Calculated properties

According to r2SCAN, Lu3Si3C2H in P-62m has an average volume per atom of 14 A^3/atom.